Q: What does r2SCAN give for orthorhombic BaNd2CoO5(100) in Immm (3.7 Å thick layer)?
A: The electron affinity (EA) is 1.60 eV.